When isolated titanium adatom on an unsupported 2H-WSe$_2$ monolayer is calculated with HSE06 (remark: the same atoms are lower as another defect; not checked against measurements), the formation energy of the neutral defect relative to hcp Ti is 3.16 eV.

When In on B's site beside a vacancy of N in free-standing monolayer h-BN is calculated with r2SCAN+rVV10 (remark: depends on the cell's size; not checked against measurements), the formation energy when neutral (from solid In, α-B and N2 gas) is 9.62 eV.

We ran HSE06 on Si_In defect in a free-standing InSe monolayer (remark: depends on the cell's size; a lower bound, as the guest's own compounds aren't counted; not checked against measurements) and found that its defect formation energy in the neutral charge state, In-rich limit, bulk diamond-cubic Si as the Si reservoir is 1.84 eV and its defect formation energy in the neutral charge state, Se-rich limit, bulk diamond-cubic Si as the Si reservoir is 0.55 eV.

We ran r2SCAN+rVV10 on OH-for-S substitution in a free-standing octahedral (1T) HfS$_2$ monolayer (remark: depends on the cell's size; a lower bound, as the guest's own compounds aren't counted; not checked against measurements) and found that its E$_f$(q=0) under Hf-rich conditions with O and H from O$_2$ and H$_2$ gas, respectively is -4.25 eV and its E$_f$(q=0) under S-rich conditions with O and H from O$_2$ and H$_2$ gas, respectively is -1.65 eV.

We ran rev-vdW-DF2 on Co_i (intralayer) in free-standing monolayer 2H-MoSe$_2$ (remark: the same atoms are lower as another defect; not checked against measurements) and found that its formation energy of the neutral defect relative to hcp Co is 3.01 eV.

We ran HSE06 on Cl on Se's site in free-standing monolayer SnSe (puckered) (remark: depends on the cell's size; a lower bound, as the guest's own compounds aren't counted; not checked against measurements) and found that its neutral-state formation energy, Sn-rich, relative to Cl$_2$ gas for Cl is -0.36 eV and its neutral-state formation energy, Se-rich, relative to Cl$_2$ gas for Cl is 0.43 eV.

When F_S defect in a free-standing 1T-ZrS$_2$ monolayer is calculated with HSE06 (remark: depends on the cell's size; not checked against measurements), the ΔH$_f$ of the neutral defect from F$_2$ gas and α-S is -1.96 eV.

We ran rev-vdW-DF2 on O_Se in free-standing monolayer penta-PdSe$_2$ (remark: not checked against measurements) and found that its neutral-state formation energy with gaseous O$_2$ and solid selenium as the reference phases is -0.10 eV.

We ran HSE06 on Nb on S's site in free-standing monolayer 2H-MoS2 (remark: not checked against measurements) and found that its E^f[X⁰] with bcc Nb and α-S as reference states is 3.93 eV.

We ran r2SCAN+rVV10 on a vacancy of W in free-standing monolayer WS2 (2H) under 4% biaxial tension (remark: not checked against measurements) and found that its neutral defect formation energy referenced to bcc W is 5.91 eV, its defect formation energy in the neutral charge state, W-rich limit is 5.91 eV and its defect formation energy in the neutral charge state, S-rich limit is 3.52 eV.

We ran r2SCAN+rVV10 on C on S's site in free-standing monolayer SnS (puckered) (remark: a lower bound, as the guest's own compounds aren't counted; not checked against measurements) and found that its charge-neutral formation energy, Sn-rich limit, C from graphite is 3.90 eV and its charge-neutral formation energy, S-rich limit, C from graphite is 4.67 eV.

When substitutional Ga on the Ge site in a freestanding puckered GeSe monolayer is calculated with HSE06 (remark: not checked against measurements), the formation energy when neutral (from solid Ga and diamond-structure Ge) is 0.04 eV.